First-principles data

MgCu3Au4 in I4/mmm, (116) surface / r2SCAN / surface energy 1.13 J/m2